- gas-phase proton-transfer reaction MoClF5 + HCl → MoCl2F4 + HF: ωB97X-D3(BJ) d(Mo–Cl) of the new bond in the first product 2.24 Å, Mayer bond order (MBO) of the newly formed Mo–Cl bond in the first product 1.21, Hirshfeld charge q(Mo) in the first product 0.99 e, length of the newly formed H–F bond in the second product 0.93 Å, Mayer bond index for the H-F bond formed in the second product 0.97